Simulation summary

Formula, System, Theory, "Chlorine-zirconium distance in the transition-state geometry, for the bond that forms [Å]", "Silicon-fluorine distance in the transition-state geometry, for the bond that forms [Å]", Si-Cl separation at the saddle point (bond broken in the reaction) [Å], F-Zr separation at the saddle point (bond broken in the reaction) [Å], Lower bound for the TS imaginary mode (magnitude) [1/cm]
β-ZrF₄(100) with one extra ZrF₄ unit, "ligand transfer F* + SiCl4 → Cl* + SiFCl3, which hands Cl to the added Zr atom (originally bonded to 6 F), A = 1.54 nm² per surface cell", r2SCAN+rVV10, 2.55, 1.78, 2.37, 2.16, 68